Q: What does PBEsol+D3(BJ) give for Zn replacing Li (Zn_{Li}) in rhombohedral LiSbF6 [R-3] (1 out of 4) (remark: doubtful)?
A: The cell spin magnetic moment is 0.367 Bohr magnetons and the maximum atom-resolved spin moment is 0.033 Bohr magnetons.

Q: What does PBEsol+U give for a neutral Mn vacancy (V_{Mn}) in a sheet of Ca2MnI6 (36 atoms per supercell) (remark: doubtful: the moment doesn't fit the electron count, so bands are partly filled on this k-mesh)?
A: The cell spin magnetic moment is 15.73 Bohr magnetons and the maximum atom-resolved spin moment is 4.535 Bohr magnetons.

Q: What does PBEsol give for a neutral N self-interstitial (N_{i}) in monoclinic In2GaAl3N6 [Pm] (24 atoms per supercell)?
A: The cell spin magnetic moment is 1 Bohr magnetons and the maximum atom-resolved spin moment is 0.258 Bohr magnetons.

Task: estimate the PBEsol result for Li replacing Mg (Li_{Mg}) in trigonal Ca2MgS3 [P-3m1] (1 out of 4) (remark: doubtful: the moment doesn't fit the electron count, so bands are partly filled on this k-mesh).
Answer: cell spin magnetic moment 0.623 Bohr magnetons and maximum atom-resolved spin moment 0.057 Bohr magnetons

Q: What does TM give for Mg replacing Cu (Mg_{Cu}) in rhombohedral Cu3NbS3Se [R3m] (1 out of 12)?
A: The cell spin magnetic moment is 0.996 Bohr magnetons and the maximum atom-resolved spin moment is 0.274 Bohr magnetons.

Q: What does PBEsol give for a neutral P vacancy (V_{P}) (site 3 of 4) in orthorhombic Ga5AlP6 [Pmm2] (24 atoms per supercell) (remark: doubtful)?
A: The cell spin magnetic moment is 0.222 Bohr magnetons and the maximum atom-resolved spin moment is 0.025 Bohr magnetons.

Task: estimate the PBEsol result for a neutral Cl vacancy (V_{Cl}) (site 1 of 2) in rhombohedral Na2SrSnCl6 [R3] (30 atoms per supercell).
Answer: cell spin magnetic moment 1 Bohr magnetons and maximum atom-resolved spin moment 0.280 Bohr magnetons

Task: estimate the r2SCAN result for a neutral Ni-on-Ga antisite in MnRuNiGa [F-43m] (32-atom cell).
Answer: cell spin magnetic moment 35 Bohr magnetons and maximum atom-resolved spin moment 3.591 Bohr magnetons

Q: What does optB88-vdW give for a neutral Al vacancy (V_{Al}) (site 1 of 2) in rhombohedral LaFeAl2O6 [R3] (40 atoms per supercell) (remark: not the ground state; doubtful: the moment doesn't fit the electron count, so bands are partly filled on this k-mesh)?
A: The cell spin magnetic moment is 16.11 Bohr magnetons and the maximum atom-resolved spin moment is 3.568 Bohr magnetons.

Q: What does PBEsol give for W replacing Nb (W_{Nb}) (next to 1 In, 12 Mn and 3 Nb) in trigonal Nb3Mn8In [P3m1] (1 out of 9) (remark: doubtful)?
A: The cell spin magnetic moment is 0.001 Bohr magnetons, the maximum atom-resolved spin moment is 0.000 Bohr magnetons and the DOS spin polarization near EF is 0.19 %.

Q: What does r2SCAN give for B substituting for Zn in Sr3ZnPtO6 [R-3c] (1 in 4)?
A: The cell spin magnetic moment is 1 Bohr magnetons and the maximum atom-resolved spin moment is 0.256 Bohr magnetons.

Task: estimate the PBEsol result for Bi replacing Sn (Bi_{Sn}) in orthorhombic SnAl4O7 [Pmn21] (1 out of 4).
Answer: cell spin magnetic moment 1 Bohr magnetons

Q: What does PBEsol give for a neutral Cl vacancy (V_{Cl}) in cubic Cs2LiTlCl6 [Fm-3m] (30 atoms per supercell) (remark: doubtful: the moment doesn't fit the electron count, so bands are partly filled on this k-mesh)?
A: The cell spin magnetic moment is 0.778 Bohr magnetons and the maximum atom-resolved spin moment is 0.222 Bohr magnetons.

Q: What does r2SCAN give for In replacing Sn (In_{Sn}) (site 1 of 2) in trigonal TiSn2PtSe8 [P3m1] (1 out of 6) (remark: doubtful)?
A: The cell spin magnetic moment is 0.093 Bohr magnetons and the maximum atom-resolved spin moment is 0.036 Bohr magnetons.

Task: estimate the r2SCAN result for Zr replacing vanadium (Zr_{V}) in tetragonal MgVO2 [I41/amd] (1 out of 8).
Answer: cell spin magnetic moment 1 Bohr magnetons and maximum atom-resolved spin moment 2.329 Bohr magnetons

Q: What does r2SCAN+D3(BJ) give for Cl substituting for S in NaCNS [Pnma] (1 in 8)?
A: The cell spin magnetic moment is 1 Bohr magnetons and the maximum atom-resolved spin moment is 0.346 Bohr magnetons.